Computed values

Within r2SCAN meta-GGA, Ag_Pd (site 3 of 7) in Fe3 Pd13 in Amm2 (1 in 26) is found to have a density of states within about 0.4 eV of the Fermi energy of 0.716 states/eV per atom, a spin polarization near the Fermi level of -48.39 % and a largest atomic spin magnetic moment of 3.581 Bohr magnetons.
Within DFT-LDA, H_i[0] in C2 Cs1 O2 in C2/m (40-atom cell, from the pure elements) (remark: doubtful: it includes the strain energy of another functional's geometry) is found to have an E_f of 1.3 eV.